Simulation summary

| crystal | space group | theory | result |
|---|---|---|---|
| SrNi2O6 | P-31m | PBEsol | arithmetic mean of the Voigt and Reuss shear moduli 38.22 GPa; Hill Young's modulus EH 102.7 GPa; single-crystal elastic constant C11 184.5 GPa; single-crystal elastic constant C12 101.8 GPa; single-crystal elastic constant C13 77.41 GPa; single-crystal elastic constant C33 129.3 GPa |
| Ti2TaAlIr4Ru8 | Fmm2 | r2SCAN | N(E) within ~0.4 eV of EF 1.009 states/eV per atom |